formula, symmetry, case, method, remark, "avg. phonon-defect scattering rate (ΔIFC only, f = 1.5 THz) [ns⁻¹]", "avg. phonon-defect scattering rate (ΔIFC only, f = 2 THz) [ns⁻¹]", "avg. phonon-defect scattering rate (ΔIFC only, f = 3 THz) [ns⁻¹]", "avg. phonon-defect scattering rate (ΔIFC only, f = 4 THz) [ns⁻¹]", "avg. phonon-defect scattering rate (ΔIFC only, f = 6 THz) [ns⁻¹]", "avg. phonon-defect scattering rate (ΔIFC only, f = 8 THz) [ns⁻¹]"
zinc-blende boron phosphide, F-43m, "tungsten in an interstitial position (W_i), neutral, 1e20 defects/cm³", r²SCAN + T-matrix and Boltzmann transport, "this method missed its lab check; rough, as a distortion around the defect is nearly unstable; its structure depends on the supercell's size", 4.1, 21, 680, 250, 220, 200
m-hafnia, -, "arsenic in an interstitial position (As_i), charge +3, no free-carrier scattering, 1e20 defects/cm³", PBEsol (partly with r²SCAN force constants) + T-matrix and Boltzmann transport, the same calculation in r2SCAN missed its lab check on dopants that give free carriers; the defect's scattering is probably a little low; the host's anharmonic force constants fit less well than usual, 8.1, 34, 120, 150, 160, 190